Simulation summary

compound; symmetry; theory; magnetic moment [μB/atom]
rhombohedral V3Mn; R-3m; r²SCAN; 0.00
MgTcCl6; C2/m; r2SCAN+rVV10; 0.00
monoclinic BaCu(SeO3)2; P21/c; r2SCAN+U; 0.10
tetragonal Na4NpS5; I4/m; r²SCAN; 0.00